compound; symmetry; case; method; remark; result
clean GaAs(110) surface; -; "surface Ga atom (bonded to 3 As, and to N of the adsorbate; 0.2 Å below the adsorbate-free surface's top heavy atom) beside intact adsorbed SiH(NMe2)3, coverage 0.74 per nm²"; r2SCAN on r2SCAN+rVV10 geometries; -; "ground-state QTAIM charge of Ga 0.84 e; q_Bader(Ga) with the core hole (hole charge included) 0.80 e"
bare (010) face of beta-Ga2O3; -; "surface Ga atom (bonded to 5 O; 1.8 Å below the adsorbate-free surface's top heavy atom) beside reacted SiH2I2 (split into SiH2 (on O) and 2 × I (on Ga)), coverage 0.73 per nm²"; r2SCAN on r2SCAN+rVV10 geometries; "the surface is metastable, as it has a lower form; other products may be lower"; "ground-state QTAIM charge of Ga 1.95 e; q_Bader(Ga) with the core hole (hole charge included) 2.31 e"
wurtzite GaN; P63mc; Cd on Ga's site next to a vacancy of N, charge +2, atom: Ga with 3 N at 1.87 to 1.88 Å, 2.3 Å from the defect; r2SCAN; -; "Ga Bader charge q (ground state) 1.47 e; Δq_Bader(Ga) relative to the pristine bulk -0.14 e"